r²SCAN predicts that Cd2GeSiP4 (space group I-4) has a distance to the next valence band of 0.17 eV. r²SCAN predicts that Mg₂PaS₆Y (space group R3, No. 146) has a formation energy of -1.9 eV/atom. r²SCAN predicts that Ca5Ga2Bi (space group I4/mcm) has a field gradient Vzz (Ga) of 4.90 ×10²¹ V/m², a field gradient's asymmetry (Ga) of 0.02, a quadrupole coupling size (Ga) of 20.2 MHz, a highest NQR line (Ga) of 10.1 MHz, a field gradient Vzz (Bi) of -2.50 ×10²¹ V/m² and a field gradient's asymmetry (Bi) of 0.00. r²SCAN+rVV10 predicts that C₃H₆NNaO₄ (space group P2₁/c, No. 14) has a shear modulus of 14.1 GPa, a Young's modulus of 35.9 GPa, a Poisson ratio of 0.27, a density of 1.87 g/cm³, a hydrostatic bulk modulus of 24.2 GPa and a universal anisotropy index of 2.1. HSE predicts that AgAlF₆Tl₂ (space group Fm3̄m, No. 225) has a calculated least direct gap of 4.91 eV, a calculated band gap with spin-orbit coupling of 4.69 eV and a calculated least direct gap with spin-orbit coupling of 4.69 eV. r²SCAN+rVV10 gives BaCuInSe₃ (space group Cmcm, No. 63) an electrons per atom (filled shells, In 5p) of 1.6, an electrons per atom (filled shells, Se 4p) of 4.9 and a band centre from the valence band top (filled shells, Se 4p) of -2.78 eV. r²SCAN predicts that Au₅BaIn (space group R3̄m, No. 166) has a states at the Fermi level per eV per atom of its element (Ba 5d) of 0.27, a states at the Fermi level per eV per atom of its element (Au 5d) of 0.078, a states at the Fermi level per eV per atom of its element (In 5s) of 0.030 and a states at the Fermi level per eV per atom of its element (In 5p) of 0.70. r²SCAN shifted to the HSE06 gap predicts that CuCdGaS3 (space group Cm) has a calculated onset above band gap of 0.12 eV, an onset of direct absorption at 10 per μm of 2.92 eV, a direct absorption at 589 nm of 4.5 per μm and an efficiency of an ideal solar cell 0.5 μm thick by direct absorption of 28.0 %. r²SCAN + SOC predicts that Cl₂S₂Sn₃ (space group C2/m, No. 12) has a valence spin splitting of 0.00 meV, a valence spin splitting coefficient α of 0.00 eV Å, a conduction spin splitting of 0.00 meV and a conduction spin splitting coefficient α of 0.00 eV Å. r²SCAN gives InSb₂Zr₅ (space group I4/mcm, No. 140) a resistivity times mean free path along worst axis of 49.1 ×10⁻¹⁶ Ω m². r²SCAN gives CP₃Se₃Y₈ (space group R3̄m, No. 166) a wavelength (dip in reflectance) of 610 nm and a reflectance (dip in reflectance) of 18 %. r²SCAN predicts that Al₃Si₂Sr₃ (space group Cmcm, No. 63) has a colour CIELAB (L*) of 72, a colour CIELAB (a*) of 0.00, a colour CIELAB (b*) of -3 and a colour CIELAB (C*) of 3. r²SCAN gives Al₈BaCu₄ (space group I4/mmm, No. 139) an interband ε2 (3 eV) of 17 and an interband ε2 (5 eV) of 5.9. r²SCAN gives HfPt₆Sb (space group P4/mmm, No. 123) a bulk modulus of 220 GPa. r²SCAN predicts that ScWB4 (space group P6/mmm) has a calculated band gap of 0.0 eV. r²SCAN gives Ag₂AlCuY₄ (space group R3̄m, No. 166) a formation energy of -0.3 eV/atom. r²SCAN+rVV10 predicts that BaBi₄In₃ (space group C2/m, No. 12) has a colour CIELAB (L*) of 85, a colour CIELAB (a*) of 1, a colour CIELAB (b*) of 1 and a colour CIELAB (C*) of 2. r²SCAN gives CeS₆Th₅ (space group C2/m, No. 12) a magnetic moment of 0.1 μB/atom. r²SCAN+U+rVV10 gives Cl₈Fe₂MgRb (space group C2/m, No. 12) a nearest neighbours (Fe–Cl) of 2.22 Å, a nearest neighbours (Mg–Cl) of 2.47 Å and a nearest neighbours (Rb–Cl) of 3.29 Å. r²SCAN gives Fe₄IrZr₅ (space group P4/mmm, No. 123) an interband ε2 (0.5 eV) of 91, an interband ε2 (0.75 eV) of 32, an interband ε2 (1 eV) of 26, an interband ε2 (1.25 eV) of 26, an interband ε2 (1.5 eV) of 24 and an interband ε2 (2 eV) of 19. HSE gives OSb₂Te₂ (space group C2/m, No. 12) a calculated band gap of 0.4 eV. r²SCAN+U predicts that O₄Ti₃ (space group Fmm2, No. 42) has a gap slope with pressure of -24.2 meV/GPa, a calculated gap slope with log volume of 4.64 eV, a calculated least direct gap slope with log volume of 5.30 eV, a log moment slope with log volume of 0.91 and a hydrostatic bulk modulus of 191 GPa. r²SCAN predicts that Ca₂IrO₆Sc (space group C2/m, No. 12) has a mean Bader charge (Ca) of 1.61 e, a mean Bader charge (Sc) of 2.07 e, a mean Bader charge (Ir) of 2.06 e and a mean Bader charge (O) of -1.23 e. r²SCAN predicts that Al₃PtSc₄ (space group P4/mmm, No. 123) has a states at the Fermi level of 0.36 per eV per atom. r²SCAN+U gives AsMn₂O₆ (space group P4₂/mnm, No. 136) a states at the Fermi level per eV per atom of its element (Mn 3d) of 0.36, a states at the Fermi level per eV per atom of its element (As 4s) of 0.009, a states at the Fermi level per eV per atom of its element (As 4p) of 0.020 and a states at the Fermi level per eV per atom of its element (O 2p) of 0.083. r²SCAN+rVV10 shifted to the HSE06 gap gives La2AgGaTe5 (space group Cmc21) a calculated onset above band gap of 0.22 eV, an onset of direct absorption at 10 per μm of 1.88 eV, a direct absorption at 589 nm of 16 per μm and an efficiency of an ideal solar cell 0.5 μm thick by direct absorption of 24.5 %. r²SCAN predicts that Ag2Zn3F8 (space group C2/m) has a bulk modulus of 65 GPa. r²SCAN gives IrPdRh₂ (space group R3̄m, No. 166) a width of hyperbolic range of 0.00 eV and a mean interband ε2 from 800 to 2500 nm of 98. r²SCAN gives BaZrSi3O9 (space group P-6c2) an electron effective mass of 2.10 m_e. r²SCAN predicts that GeNa₂S₄Zn (space group I4̄, No. 82) has a calculated least direct gap of 3.07 eV. r²SCAN+rVV10 shifted to the HSE06 gap gives Rb2La2USe6 (space group C2/m) a refractive index at 589 nm (perpendicular to the ab plane) of 2.06, a refractive index at 589 nm (at 21° from a) of 2.25 and a refractive index at 589 nm (at 21° from b) of 2.25. r²SCAN+rVV10 predicts that Br₃InPb (space group P2₁/m, No. 11) has an electron density of states mass of 1.2 m_e, an effective density of conduction states at 300 K of 3.4e+19 per cm³, a distance to the next conduction band of 0.03 eV, a hole mass of 1.3 m_e, a hole density of states mass of 2.6 m_e and an effective density of valence states at 300 K of 1e+20 per cm³.